{"formula": "monoclinic hafnium dioxide", "sg": "P21/c, monoclinic", "case": "calcium on the hafnium site paired with zirconium on the hafnium site, charge -1, spin 1/2, about C1 symmetry, nucleus: Hf with 7 O at 1.97 to 2.27 Å, 2.12 Å from the atom with the most spin", "xc": "HSE", "remark": "this charge is never the stable one; the isotropic part lacks core polarization", "¹⁷⁷Hf Fermi contact hyperfine interaction [MHz]": -23.0, "axial part (A∥ − A_iso)/2 of the ¹⁷⁷Hf hyperfine tensor [MHz]": 1.71}